6H-BaFeO3 [P63/mmc, hexagonal], Ir at the Fe position (site 1 of 2), substituted fraction x = 1/6 / HSE06 / mean density of states in a window of roughly ±0.4 eV centred on EF: 0.062 states/eV per atom / electron spin polarization in an energy window around EF: -88.35 % / net spin magnetization integrated over the cell: 23 μB / largest single-site spin moment (m_max): 4.079 μB
(010) InAl2NAs2 surface [Cm, monoclinic], 5.6 Å slab / HSE06 / electron affinity χ: 4.17 eV
TiAu4 [C2/m, monoclinic], Li at the Au position, substituted fraction x = 1/24 / HSE06 / substitution energy: -0.56 eV
Ti4CuBi2 [C2/c, monoclinic], neutral Ti on the Bi site, 28-atom host supercell / r²SCAN / mean outward relaxation of the nearest neighbours around the defect: -0.128 Å / largest displacement of a host atom: 0.462 Å
CaNb2Ir2 [I4/mmm], Mn substituting for Ir, 1 in 10 / r²SCAN+SOC / mean density of states in a window of roughly ±0.4 eV centred on EF: 0.484 states/eV per atom
Zr3C2S [P63/mmc, hexagonal] / r²SCAN+SOC / mean density of states in a window of roughly ±0.4 eV centred on EF: 0.207 states/eV per atom
Cd2SnGePSb3 [P1, triclinic] / r²SCAN / modulus of rigidity (Hill average): 23.54 GPa / aggregate Young's modulus Y (VRH): 60.88 GPa / enthalpy of mixing ΔH_mix from the C2 end members Cd2Sn2PSb3 and Cd2Ge2PSb3: 3.283 meV per atom / polycrystalline Poisson's ratio ν (Hill average): 0.293 / isotropic aggregate VP: 3.828 km/s / transverse elastic wave velocity in the polycrystal: 2.070 km/s
HfFe5B2 [Immm, orthorhombic] / r²SCAN / lattice constant a: 3.184 Å / b lattice parameter: 6.575 Å / cell parameter along the c axis: 8.440 Å
Ba2Au6Ge3 [P31m, trigonal], neutral Au self-interstitial, 33-atom host supercell / r²SCAN / mean density of states in a window of roughly ±0.4 eV centred on EF: 0.356 states/eV per atom
V2OH2F2 [C2/c, monoclinic] / r²SCAN+rVV10 / magnetization M: 0.57 Bohr magnetons per atom
(110) Ca3Mg4La surface [P4/mmm, tetragonal], 11.1 Å slab / r²SCAN / ⟨dNN⟩: 3.344 Å / film thickness (nucleus to nucleus): 8.885 Å / shortest interatomic contact: 3.320 Å
TiTa3Nb2C3 [P3m1], neutral Nb-on-Ta antisite (site 3 of 3), 36-atom cell / HSE12 / mean density of states in a window of roughly ±0.4 eV centred on EF: 0.293 states/eV per atom
(010) TiW2NbO8 surface [Cmmm, orthorhombic], 10.3 Å slab / PBEsol / work function Φ: 4.92 eV
Pb2CN2BrCl [Cm, monoclinic] / AM05 (remark: doubtful: it includes the strain energy of another functional's geometry) / heat of formation: -0.41 eV/atom
Ba2MgCu2 [P4/mbm, tetragonal], Mn at the Cu position, 25% Mn substitution / r²SCAN / lattice constant a: 8.572 Å / cell parameter along the c axis: 4.375 Å / avg. dopant–NN distance: 2.546 Å / relative change in volume per atom: 5.241 %
Fe3Pd5 [Cmmm, orthorhombic] / PBEsol / volume: 13.6 Å³ per atom